First-principles data

Formula; Space group; Functional; Enthalpy of formation [eV per atom]
MgZnO2; I-42d; DFT (LDA); -2.33